Computed values

Crystal & Space group & System & Theory & Mean initial-state estimate of the Te 3d5/2 binding energy [eV] & Range of the initial-state estimates of Te 3d5/2 over the sites [eV] \\
\hline
zirconium tritelluride & P2_1/m, monoclinic & element: Te & r²SCAN, initial state alone & 571.74 & 0.39 \\